Relaxed structures from a DFT study of S on C's site at the Si core of the 30° Shockley partial in SiC (F-43m)

They can include metastable forms and reference structures, such as a clean host or a free molecule. Learned potentials proposed many of the starting structures, and made any amorphous part.

The defect in the dipole's cell (C287SSi288, charge +1, net moment 1 μB), relaxed in r2SCAN:
576
Lattice="16.4965 -15.1155 0.7512 15.6266 15.1155 -0.6638 0 0 12.3218" pbc="T T T"
C 9.614 7.215 -0.268
Si 20.337 5.351 -0.169
C 20.32 7.228 -0.172
Si 11.413 7.839 -0.184
Si 22.09 7.862 -0.228
C 11.431 9.743 -0.159
Si 13.272 2.821 -0.093
C 13.223 4.708 -0.142
C 18.57 4.716 -0.126
Si 15.004 5.335 -0.122
C 14.987 7.223 -0.13
Si 16.768 7.85 -0.127
C 16.773 9.737 -0.101
Si 13.235 10.367 -0.101
Si 18.551 10.362 -0.121
C 18.572 12.247 -0.069
Si 11.667 0.297 0.04
C 13.285 12.262 -0.029
Si 15.088 12.899 -0.013
C 9.974 -0.365 0.115
Si 9.987 -2.254 0.229
Si 20.607 -2.18 0.169
C 22.498 -5.361 0.319
S 24.339 -2.743 0.299
Si 24.316 -4.988 0.41
Si 8.252 -4.816 0.367
C 8.273 -2.996 0.361
C 6.462 -5.391 0.454
Si 4.71 -2.235 0.549
Si 26.459 -2.089 0.716
C 4.737 -0.339 0.66
Si 3.052 0.318 0.746
C 31.691 -0.32 0.847
Si 29.943 0.325 0.901
C 3.237 2.209 0.915
C 26.351 -0.256 0.971
Si 5.059 2.814 0.976
Si 26.528 2.902 1.138
C 5.097 4.708 1.059
C 26.545 4.768 1.169
Si 6.903 5.302 1.194
C 7.369 -0.504 1.259
C 8.786 2.14 1.318
C 24.755 2.343 1.254
C 10.527 4.694 1.331
Si 22.992 5.392 1.285
C 22.982 7.257 1.295
Si 8.717 7.824 1.26
Si 10.566 2.802 1.385
Si 21.263 2.856 1.396
C 15.902 4.711 1.425
C 21.233 4.733 1.362
Si 12.315 5.327 1.383
Si 17.675 5.341 1.414
C 12.307 7.221 1.369
C 17.657 7.224 1.408
Si 14.096 7.848 1.409
Si 19.432 7.853 1.379
C 14.111 9.74 1.438
C 19.431 9.732 1.401
C 23.086 -0.287 1.489
Si 19.586 0.327 1.545
C 14.179 2.194 1.471
C 19.512 2.208 1.46
Si 15.947 2.826 1.47
Si 15.899 10.369 1.451
C 15.942 12.26 1.515
Si 17.729 12.895 1.5
C 12.523 -0.327 1.618
C 17.839 -0.317 1.578
Si 9.002 0.265 1.571
Si 14.275 0.309 1.58
Si 24.74 0.533 1.605
C 14.403 -12.898 1.694
Si 16.19 -12.269 1.673
C 16.231 -10.381 1.732
Si 18.017 -9.756 1.743
Si 16.215 -4.719 1.737
C 16.167 -2.835 1.685
Si 12.606 -2.211 1.705
Si 17.929 -2.2 1.679
Si 12.692 -9.733 1.78
C 12.689 -7.855 1.797
C 18.029 -7.865 1.765
Si 14.463 -7.23 1.766
Si 19.814 -7.244 1.803
C 14.444 -5.348 1.752
C 19.807 -5.349 1.78
Si 10.886 -4.734 1.816
Si 21.585 -4.725 1.839
C 10.853 -2.854 1.78
C 21.528 -2.828 1.763
Si 7.36 -2.305 1.842
C 23.415 -7.899 1.923
Si 9.134 -7.245 1.897
C 9.123 -5.379 1.91
C 25.236 -5.366 1.992
Si 5.577 -4.763 2.01
C 5.591 -2.893 2.039
Si 23.204 -2.072 1.997
Si 27.05 -4.747 2.127
Si 5.8 0.271 2.116
C 27.125 -2.845 2.239
Si 28.944 -2.212 2.292
C 2.194 -0.326 2.28
Si 0.451 0.317 2.331
C 29.048 -0.319 2.426
Si 27.327 0.349 2.53
C 5.99 2.151 2.506
C 27.385 2.236 2.651
Si 25.661 5.39 2.732
Si 7.819 2.736 2.783
Si 23.89 2.956 2.824
C 7.815 4.656 2.769
C 23.876 4.802 2.813
Si 9.612 5.302 2.848
C 9.616 7.212 2.82
C 22.159 2.239 2.938
C 13.22 4.705 2.94
Si 20.338 5.355 2.91
C 20.322 7.233 2.907
Si 11.412 7.842 2.9
Si 22.093 7.87 2.851
C 11.428 9.743 2.925
C 11.483 2.18 2.967
C 16.852 2.199 3.02
Si 13.265 2.816 2.99
Si 18.612 2.836 2.995
C 18.572 4.718 2.953
Si 15.002 5.334 2.959
C 14.989 7.223 2.951
Si 16.77 7.851 2.954
C 16.78 9.74 2.98
Si 13.229 10.364 2.984
Si 18.561 10.368 2.959
C 18.605 12.259 3.011
C 15.187 -0.321 3.124
C 20.479 -0.305 3.112
Si 11.583 0.298 3.132
Si 16.937 0.314 3.105
Si 22.205 0.363 3.05
C 13.284 12.259 3.068
Si 15.079 12.898 3.076
C 17.062 -12.903 3.203
Si 18.859 -12.275 3.214
C 13.507 -2.841 3.244
C 18.839 -2.833 3.247
Si 15.265 -2.206 3.213
C 9.79 -0.345 3.216
Si 13.538 -12.257 3.256
C 13.568 -10.372 3.305
C 18.906 -10.384 3.284
Si 20.703 -9.767 3.34
Si 15.349 -9.746 3.282
C 15.354 -7.86 3.302
Si 17.134 -7.235 3.302
C 11.784 -5.358 3.341
C 17.117 -5.347 3.287
Si 13.55 -4.723 3.293
Si 18.894 -4.723 3.305
Si 9.943 -2.221 3.313
Si 20.596 -2.19 3.275
C 10.031 -7.864 3.41
C 20.721 -7.867 3.355
Si 22.515 -7.252 3.436
Si 11.801 -7.233 3.35
C 22.522 -5.333 3.398
C 24.334 -2.752 3.426
C 6.455 -5.373 3.535
Si 8.217 -4.735 3.453
Si 24.316 -4.695 3.482
C 8.179 -2.819 3.453
Si 4.772 -2.243 3.626
C 4.95 -0.35 3.716
Si 26.198 -2.175 3.758
Si 3.152 0.303 3.809
C 31.665 -0.322 3.936
Si 29.924 0.324 3.998
Si 24.781 0.532 3.963
C 3.262 2.198 3.989
Si 5.075 2.807 4.049
C 26.428 -0.312 4.055
C 5.105 4.707 4.132
Si 26.539 2.91 4.226
C 24.781 2.344 4.339
C 26.55 4.774 4.252
Si 6.907 5.311 4.268
Si 8.709 7.863 4.328
C 8.752 2.123 4.418
C 10.52 4.685 4.415
C 21.23 4.737 4.442
Si 22.989 5.396 4.372
C 22.981 7.259 4.375
C 14.181 2.193 4.548
C 19.507 2.211 4.539
Si 10.553 2.789 4.473
Si 15.948 2.826 4.549
Si 21.257 2.861 4.481
C 15.903 4.711 4.505
Si 12.312 5.323 4.465
Si 17.675 5.341 4.494
C 12.306 7.218 4.451
C 17.657 7.224 4.488
Si 14.096 7.846 4.489
Si 19.431 7.852 4.46
C 14.111 9.737 4.519
C 19.429 9.729 4.485
Si 15.899 10.367 4.531
C 23.196 -0.27 4.588
Si 14.278 0.308 4.641
Si 19.574 0.329 4.634
C 15.946 12.258 4.592
Si 17.732 12.896 4.573
C 12.53 -0.33 4.665
C 17.829 -0.316 4.662
C 14.399 -12.899 4.778
Si 16.186 -12.267 4.756
C 16.23 -10.379 4.813
Si 18.017 -9.751 4.824
C 18.031 -7.861 4.846
Si 14.464 -7.229 4.848
C 14.443 -5.347 4.835
Si 16.213 -4.719 4.819
C 10.853 -2.859 4.835
C 16.162 -2.835 4.768
C 21.568 -2.809 4.835
Si 12.605 -2.214 4.771
Si 17.923 -2.2 4.764
Si 8.929 0.258 4.823
Si 12.694 -9.73 4.863
C 12.691 -7.853 4.88
Si 19.818 -7.237 4.882
C 19.812 -5.342 4.86
Si 10.887 -4.738 4.883
Si 21.596 -4.707 4.912
Si 23.354 -2.137 4.892
C 23.418 -7.89 4.999
Si 9.134 -7.247 4.958
C 9.124 -5.383 4.955
C 25.221 -5.334 5.049
Si 5.574 -4.768 5.102
Si 7.338 -2.298 5.103
Si 27.028 -4.732 5.206
C 5.578 -2.902 5.152
C 27.068 -2.836 5.295
C 2.207 -0.323 5.325
Si 28.89 -2.208 5.363
Si 0.459 0.317 5.389
Si 5.723 0.289 5.369
C 29.012 -0.314 5.524
Si 27.261 0.342 5.614
C 5.958 2.177 5.605
C 7.341 -0.492 5.683
C 27.379 2.232 5.734
C 7.809 4.669 5.849
Si 25.655 5.393 5.812
Si 7.799 2.754 5.873
Si 23.891 2.914 5.89
C 23.878 4.782 5.888
Si 9.608 5.314 5.924
C 9.611 7.226 5.891
Si 22.09 7.863 5.933
C 11.5 2.181 6.045
C 22.154 2.234 6.007
C 13.224 4.708 6.02
C 18.569 4.718 6.034
Si 15.004 5.335 6.039
Si 20.335 5.355 5.991
C 14.989 7.222 6.031
C 20.32 7.23 5.988
Si 11.408 7.848 5.977
Si 16.769 7.849 6.034
C 11.425 9.747 6.001
Si 18.552 10.362 6.04
Si 22.244 0.357 6.09
C 16.848 2.199 6.101
Si 13.272 2.821 6.069
Si 18.609 2.837 6.075
C 16.775 9.735 6.061
Si 13.225 10.367 6.06
C 18.575 12.247 6.093
C 13.273 12.26 6.133
Si 15.077 12.898 6.149
C 15.168 -0.32 6.207
C 20.495 -0.301 6.17
Si 11.667 0.296 6.201
Si 16.925 0.314 6.185
C 17.066 -12.903 6.278
Si 13.531 -12.261 6.34
Si 18.864 -12.276 6.289
C 13.495 -2.837 6.325
C 18.846 -2.829 6.32
Si 15.255 -2.205 6.293
Si 20.614 -2.186 6.326
C 9.974 -0.366 6.276
C 13.568 -10.375 6.386
C 18.908 -10.384 6.359
Si 20.705 -9.77 6.416
Si 15.348 -9.747 6.363
C 15.354 -7.861 6.383
C 20.722 -7.869 6.434
Si 11.796 -7.229 6.431
Si 17.134 -7.235 6.382
C 11.774 -5.351 6.422
C 17.119 -5.346 6.367
Si 13.543 -4.721 6.374
Si 18.897 -4.718 6.381
Si 9.988 -2.254 6.39
C 10.022 -7.851 6.491
Si 22.517 -7.247 6.511
C 22.519 -5.334 6.477
Si 8.252 -4.815 6.527
C 8.273 -2.996 6.522
C 24.324 -2.762 6.487
C 6.463 -5.391 6.615
Si 24.313 -4.691 6.551
Si 4.711 -2.235 6.711
Si 26.156 -2.172 6.823
C 4.738 -0.338 6.821
Si 3.053 0.319 6.907
C 31.687 -0.321 7.009
C 26.305 -0.286 7.119
Si 29.936 0.32 7.063
C 3.239 2.21 7.076
Si 5.06 2.818 7.136
C 5.099 4.712 7.22
Si 26.523 2.9 7.297
C 26.544 4.768 7.33
C 7.37 -0.504 7.421
C 24.75 2.352 7.412
Si 6.905 5.312 7.351
Si 22.991 5.394 7.445
Si 8.708 7.864 7.401
C 8.786 2.142 7.478
Si 10.567 2.803 7.544
Si 21.259 2.862 7.549
C 10.528 4.695 7.488
C 21.231 4.738 7.52
Si 12.315 5.329 7.543
C 12.307 7.223 7.528
C 22.982 7.258 7.455
Si 19.432 7.853 7.54
C 23.081 -0.296 7.633
C 14.179 2.194 7.632
C 19.508 2.211 7.617
Si 15.947 2.826 7.631
C 15.902 4.711 7.587
Si 17.675 5.341 7.576
C 17.658 7.224 7.569
Si 14.096 7.848 7.568
C 14.109 9.74 7.597
C 19.432 9.732 7.562
Si 15.898 10.368 7.611
C 17.833 -0.316 7.735
Si 9.002 0.265 7.731
Si 14.275 0.309 7.741
Si 19.58 0.329 7.695
Si 24.727 0.535 7.739
C 15.941 12.259 7.673
Si 17.728 12.894 7.659
Si 16.189 -12.27 7.835
C 16.161 -2.835 7.843
Si 17.92 -2.199 7.831
C 12.523 -0.328 7.779
C 14.403 -12.901 7.856
C 16.231 -10.381 7.893
Si 18.018 -9.755 7.904
Si 12.69 -9.733 7.941
C 18.03 -7.865 7.926
Si 14.462 -7.231 7.926
C 14.442 -5.348 7.913
C 19.806 -5.347 7.939
Si 16.212 -4.72 7.897
C 10.853 -2.854 7.941
C 21.541 -2.822 7.904
Si 12.605 -2.211 7.866
Si 23.309 -2.146 7.899
C 12.689 -7.856 7.958
Si 19.816 -7.241 7.961
Si 10.886 -4.734 7.977
Si 21.586 -4.714 7.979
Si 7.36 -2.305 8.002
C 23.417 -7.889 8.08
Si 9.134 -7.245 8.057
C 9.123 -5.379 8.07
C 25.221 -5.332 8.129
Si 5.577 -4.763 8.171
C 5.592 -2.893 8.2
Si 27.028 -4.729 8.281
Si 5.801 0.272 8.277
C 27.068 -2.833 8.362
Si 28.893 -2.214 8.429
C 2.194 -0.326 8.44
Si 0.45 0.317 8.49
C 29.031 -0.32 8.582
Si 27.3 0.329 8.666
C 5.99 2.151 8.667
C 27.377 2.227 8.807
Si 7.819 2.737 8.942
C 7.815 4.657 8.927
Si 25.659 5.391 8.891
Si 23.885 2.959 8.978
C 23.874 4.805 8.973
Si 9.611 5.304 9
C 9.615 7.215 8.964
Si 22.093 7.869 9.013
C 11.483 2.18 9.127
C 22.152 2.245 9.086
C 13.22 4.705 9.1
C 18.572 4.717 9.114
Si 15.003 5.334 9.12
Si 20.339 5.355 9.071
C 14.988 7.223 9.111
C 20.323 7.233 9.069
Si 11.41 7.846 9.055
Si 16.771 7.851 9.114
C 11.424 9.749 9.081
C 16.78 9.74 9.14
Si 13.226 10.366 9.138
Si 18.561 10.367 9.12
Si 22.19 0.37 9.159
C 16.853 2.199 9.182
Si 13.265 2.816 9.151
Si 18.612 2.835 9.155
C 13.276 12.261 9.206
C 18.604 12.258 9.171
Si 15.074 12.898 9.225
C 15.187 -0.321 9.286
C 20.469 -0.303 9.26
Si 11.584 0.298 9.293
Si 16.937 0.314 9.264
C 17.062 -12.903 9.364
Si 13.531 -12.261 9.414
Si 18.859 -12.276 9.375
C 18.905 -10.384 9.445
Si 15.346 -9.748 9.442
C 17.115 -5.348 9.447
C 13.507 -2.842 9.405
C 18.827 -2.833 9.396
Si 15.264 -2.206 9.374
Si 20.578 -2.188 9.379
C 9.79 -0.345 9.376
C 13.566 -10.375 9.465
Si 20.702 -9.768 9.5
C 15.352 -7.861 9.463
C 20.72 -7.867 9.516
Si 11.801 -7.233 9.511
Si 17.132 -7.236 9.461
C 11.784 -5.358 9.502
Si 13.549 -4.723 9.454
Si 18.891 -4.724 9.459
C 24.326 -2.75 9.538
Si 9.943 -2.221 9.475
C 10.03 -7.864 9.571
Si 22.514 -7.252 9.589
C 22.518 -5.332 9.556
Si 8.217 -4.735 9.615
Si 24.309 -4.691 9.619
C 8.179 -2.819 9.614
C 6.455 -5.374 9.696
Si 4.771 -2.244 9.786
Si 26.189 -2.173 9.896
C 4.949 -0.35 9.877
Si 3.151 0.302 9.969
C 31.662 -0.322 10.093
Si 29.919 0.325 10.146
Si 24.775 0.542 10.095
C 3.261 2.196 10.15
C 26.414 -0.311 10.218
Si 5.074 2.804 10.209
C 5.103 4.703 10.293
Si 26.535 2.912 10.378
C 26.548 4.775 10.411
Si 6.905 5.302 10.426
C 24.776 2.346 10.497
Si 22.99 5.395 10.533
C 22.981 7.258 10.537
Si 8.716 7.828 10.475
C 8.751 2.122 10.577
Si 10.552 2.788 10.632
Si 21.258 2.857 10.639
C 10.519 4.686 10.572
C 21.231 4.734 10.604
Si 12.312 5.323 10.624
C 12.305 7.219 10.608
C 17.657 7.223 10.649
Si 14.095 7.847 10.648
Si 19.431 7.851 10.621
C 19.429 9.729 10.646
Si 23.163 -2.038 10.736
C 23.161 -0.219 10.715
C 14.181 2.193 10.709
C 19.508 2.209 10.7
Si 15.949 2.826 10.71
C 15.903 4.71 10.667
Si 17.675 5.341 10.655
C 14.11 9.739 10.676
Si 15.899 10.368 10.69
C 15.943 12.259 10.747
Si 17.731 12.896 10.731
C 12.53 -0.33 10.826
C 17.83 -0.317 10.823
Si 14.279 0.308 10.803
Si 19.574 0.328 10.789
C 14.397 -12.899 10.935
Si 16.184 -12.268 10.914
C 16.164 -2.835 10.929
Si 12.606 -2.214 10.933
Si 17.924 -2.2 10.921
C 16.228 -10.379 10.973
Si 18.015 -9.753 10.984
Si 12.693 -9.73 11.022
C 12.69 -7.853 11.041
C 18.029 -7.862 11.006
Si 14.464 -7.23 11.008
Si 19.814 -7.242 11.039
C 14.443 -5.347 10.996
C 19.808 -5.345 11.02
Si 10.887 -4.738 11.044
Si 16.214 -4.719 10.98
C 10.854 -2.859 10.996
C 21.514 -2.815 10.967
Si 8.929 0.257 10.984
Si 9.134 -7.247 11.119
C 9.124 -5.383 11.116
Si 21.585 -4.718 11.054
C 23.415 -7.899 11.156
C 25.231 -5.358 11.195
Si 5.574 -4.768 11.263
C 5.578 -2.902 11.312
Si 7.337 -2.298 11.264
Si 27.042 -4.74 11.368
C 27.095 -2.832 11.448
Si 28.926 -2.204 11.506
C 2.206 -0.324 11.484
Si 0.457 0.317 11.546
Si 5.722 0.288 11.529
C 29.018 -0.31 11.68
C 7.341 -0.492 11.844
Si 27.274 0.365 11.754
C 5.957 2.174 11.766
C 27.38 2.243 11.89
Si 7.799 2.75 12.034
C 7.808 4.665 12.011
Si 25.655 5.392 11.973
Si 23.894 2.91 12.052
C 23.879 4.778 12.051
Si 9.61 5.304 12.086
C 11.499 2.182 12.205
C 22.156 2.231 12.173
Si 18.611 2.834 12.237
C 20.495 -0.302 12.334
Si 16.928 0.313 12.348
Si 22.235 0.359 12.257
C 16.85 2.198 12.263
C 17.064 -12.904 12.437
Si 18.862 -12.279 12.449
C 15.171 -0.32 12.369
Si 13.535 -12.257 12.497
C 13.568 -10.372 12.546
C 18.904 -10.388 12.52
Si 15.348 -9.746 12.524
C 15.355 -7.86 12.544
Si 17.134 -7.235 12.543
C 17.12 -5.346 12.528
Si 13.544 -4.721 12.535
Si 18.898 -4.719 12.544
C 13.497 -2.837 12.486
C 18.848 -2.83 12.483
Si 15.259 -2.205 12.455
Si 20.7 -9.781 12.577
C 20.712 -7.88 12.595
Si 11.797 -7.229 12.592
C 11.775 -5.351 12.584
C 10.022 -7.852 12.652
Si 22.503 -7.287 12.673
